Simulation summary

When CsScTe₂ (R-3m, No. 166) is calculated with PET-MAD-S 1.6 (machine-learned potential), the lowest Γ-point phonon frequency excluding acoustic modes (imaginary reported as negative) is 57.85 cm-1, the mean κ_lat (T = 300 K) is 2.502 W/m-K, the lattice contribution to the thermal conductivity normal to the c axis at room temperature is 2.622 W/m-K, the c-axis lattice thermal conductivity at room temperature is 2.264 W/m-K and the average κL at room temperature (isotopically pure) is 2.524 W/m-K.
We ran r2SCAN on Cu2ZnSnS4 (I-4) (+3.6% biaxial strain in the (001) plane) and found that its lowest Γ-point phonon frequency excluding acoustic modes (imaginary reported as negative) is 73.97 cm-1.
When ordered Sr₀.₅Ca₀.₅N₂ (C2, No. 5) (+2% uniaxial deformation along [010], cell otherwise fixed) is calculated with HSE06, the lowest Γ-point phonon frequency excluding acoustic modes (imaginary reported as negative) is 125.5 cm-1.
We ran PBEsol on lithium niobate-type MgTiO₃ (uniaxial strain ε = +1% along [11-20]) and found that its lowest Γ-point phonon frequency excluding acoustic modes (imaginary reported as negative) is 237.2 cm-1, its average high-frequency dielectric constant is 5.149 and its directionally averaged long-wavelength refractive index is 2.269. When unstrained MgTiO3 (geikielite (hexagonal), R-3) is measured, the refractive index is 2.19 (mean index).
We ran PET-MAD-S 1.6+D3(BJ) (machine-learned potential) on CsRb2MgBr5 (Immm) and found that its lowest Γ-point phonon frequency excluding acoustic modes (imaginary reported as negative) is 35.96 cm-1.
When SnSi₄O₉ (C2, No. 5) is calculated with PBEsol, the lowest Γ-point phonon frequency excluding acoustic modes (imaginary reported as negative) is 72.55 cm-1, the average high-frequency dielectric constant is 3.576 and the directionally averaged long-wavelength refractive index is 1.891.
When pyrite-type SnO₂ (sheared by +0.75% between the [110] and [001] axes) is calculated with PET-MAD-S 1.6 (machine-learned potential), the lowest Γ-point phonon frequency excluding acoustic modes (imaginary reported as negative) is 107.4 cm-1.
We ran PET-OMAD-S (machine-learned potential) on Zr₂Pt₂GaSb (I-42d, No. 122) and found that its lowest Γ-point phonon frequency excluding acoustic modes (imaginary reported as negative) is 97.73 cm-1.
We ran HISS on RbCu₂VS₄ (Ama2, No. 40) and found that its lowest Γ-point phonon frequency excluding acoustic modes (imaginary reported as negative) is 39.38 cm-1.
When ZrSn₃S₇Se (P3m1, No. 156) is calculated with r2SCAN+rVV10, the lowest Γ-point phonon frequency excluding acoustic modes (imaginary reported as negative) is 18.15 cm-1.
We ran rVV10 on Ga₂Te₃ (R-3m, No. 166) and found that its lowest Γ-point phonon frequency excluding acoustic modes (imaginary reported as negative) is -43.22 cm-1.
When PdNiSn₄ (R-3m, No. 166) (in the unit cell of CoNiSn₄) is calculated with PBEsol, the lowest Γ-point phonon frequency excluding acoustic modes (imaginary reported as negative) is 68.72 cm-1.
We ran HSE06 on LuGa₂AlO₆ (R-3, No. 148) and found that its lowest Γ-point phonon frequency excluding acoustic modes (imaginary reported as negative) is 94.73 cm-1.
We ran r2SCAN+D3(BJ) on orthorhombic SiS2 (Ibam) and found that its lowest Γ-point phonon frequency excluding acoustic modes (imaginary reported as negative) is 81.12 cm-1.
We ran r2SCAN on K₂PbSnP₂ (P3m1, No. 156) and found that its lowest Γ-point phonon frequency excluding acoustic modes (imaginary reported as negative) is 35.72 cm-1.
When Sr₃PdAs₄ (Immm, No. 71) (under biaxial strain of +2.4% in the (001) plane) is calculated with PBEsol, the lowest Γ-point phonon frequency excluding acoustic modes (imaginary reported as negative) is 49.40 cm-1.
We ran PBEsol on Mo₂RuNi (I4/mmm, No. 139) and found that its lowest Γ-point phonon frequency excluding acoustic modes (imaginary reported as negative) is 170.1 cm-1, its phonon-limited in-plane resistivity ρab at room temperature is 8.691 μΩ-cm, its ρc (phonon-limited, 300 K) is 11.22 μΩ-cm, its λ is 0.419 and its average distance an electron travels between collisions at room temperature is 9.361 nm.
We ran r2SCAN on Cu₅Ga (Cmmm, No. 65) and found that its lowest Γ-point phonon frequency excluding acoustic modes (imaginary reported as negative) is 140.0 cm-1.
We ran PBEsol on Ag2TeI4 (I4/m) and found that its lowest Γ-point phonon frequency excluding acoustic modes (imaginary reported as negative) is 34.13 cm-1, its average high-frequency dielectric constant is 7.322 and its directionally averaged long-wavelength refractive index is 2.706.
When Mg3BeS2Se2 (R3m) is calculated with PBEsol, the lowest Γ-point phonon frequency excluding acoustic modes (imaginary reported as negative) is 32.34 cm-1, the average high-frequency dielectric constant is 4.782, the directionally averaged long-wavelength refractive index is 2.187 and the Δn (ne − no) is -0.022.
We ran PBEsol on LiTaIrAl (F-43m, No. 216) (under 4 GPa) and found that its lowest Γ-point phonon frequency excluding acoustic modes (imaginary reported as negative) is 180.1 cm-1, its average high-frequency dielectric constant is 20.86, its directionally averaged long-wavelength refractive index is 4.567 and its Δn (ne − no) is 0.000.
When Nb₄CuSn (I422, No. 97) (in the unit cell of Nb₄CuGa) is calculated with HSE06, the lowest Γ-point phonon frequency excluding acoustic modes (imaginary reported as negative) is 96.44 cm-1.
When Ni₇Ge (Fm-3m, No. 225) (biaxially strained by +3.6% in the (001) plane, cell otherwise fixed) is calculated with PET-OMat-S (machine-learned potential), the lowest Γ-point phonon frequency excluding acoustic modes (imaginary reported as negative) is 92.56 cm-1.
When Ti₂As (P4/nmm, No. 129) (in the unit cell of Sc₂As) is calculated with HSE06, the lowest Γ-point phonon frequency excluding acoustic modes (imaginary reported as negative) is -131.6 cm-1.